Calculated properties

| formula | space group | system | functional | remark | result | measured |
|---|---|---|---|---|---|---|
| 3R-calcium disilicide | - | V(Si)⁰ center, 48-atom simulation cell, -1.2% equibiaxial strain parallel to (0001) | GGA-PBEsol | - | electronic DOS in a window of about ±0.4 eV centered on the Fermi energy 0.295 states/eV per atom | - |
| Li2BrCl | P4/mmm | - | PBE0 | doubtful: it includes the strain energy of another functional's geometry | mixing energy relative to LiCl and LiBr in the Fm-3m structure 15.28 meV/atom | - |
| ScBiSb2Se6 | - | Mn(Sc) center in a sheet, 1-in-4 replacement | HSE06 hybrid DFT | doubtful | ionisation energy 6.24 eV | - |
| RuCoSi2 | - | (001) thin film, around 9 angstroms thick, outermost ruthenium swapped out for iridium | GGA-PBE | - | electronic DOS in a window of about ±0.2 eV centered on the Fermi energy 0.575 states/eV per atom | - |
| MoSeTe | Pm | isolated sheet, 1L | rSCAN | - | ionisation energy 5.18 eV | - |
| ceria (CeO2) | - | V(Ce)⁰ center, 24-site supercell | GGA-PBE | - | calculated max. energy gap near E_F 1.524 eV; calculated energy gap between occupied and unoccupied states 0.000 eV | undoped CeO2 (Fm-3m): band gap = 3.2 eV (bulk) |
| In4AlGaAs6(010) slab | Cm | 18.9 Å thick film | GGA-PBE | - | calculated minimum direct band gap 0.631 eV | - |
| SbNbS4 | P3m1 | Zr(Nb) center, 1-in-4 replacement | SevenNet-l3i5 (machine-learned potential) | doubtful: it includes the strain energy of another functional's geometry | energy of substitution -1.80 eV | - |
| CsCl-type TiRu | - | V(Ru)⁰ center, 32-atom host supercell, Ti-rich regime | GGA-PBE | - | E_form 1.23 eV | - |
| In2GaAlO6 | R3 | - | TPSS | - | harmonic mean of the directional hole effective masses 1.849 m_e | - |
| MgZnO2(11-20) slab | P3m1 | 4.9 Å thick film | GGA-PBE | - | electron affinity χ 3.46 eV | - |
| Sr2Cl2BrI(11-20) slab | R3m | 9.6 Å thick film | HSE06@PBE | - | electron affinity χ 2.56 eV | - |
| ZrTa5C6 | C2/m | - | GGA-PBE | - | V/N 11.5 Å³/atom | - |
| Mg2CdZnTeSO2 | Pm | - | SevenNet-0 (machine-learned potential) | - | maximum zone-centre phonon frequency ω_max of the modelled cell 540.1 cm-1 | - |
| InGaAl2N4 | I-4 | Zn(Al) center (site 2 of 2), 1-in-8 replacement | PBE+D3(BJ) | - | calculated max. energy gap near E_F 1.638 eV; calculated energy gap between occupied and unoccupied states 0.000 eV | - |
| LiSrB3S6 | Cc | - | PBE0 | - | calculated electronic band gap 4.70 eV | - |